Simulation summary

revTPSS gives WMoO<sub>6</sub> (P2<sub>1</sub>/m) (P21/m-ordered, unlike-pair fraction 33%) (remark: doubtful: it includes the strain energy of another functional's geometry) an energy relative to the P21/m order with 0% unlike pairs of -0.446 meV/atom.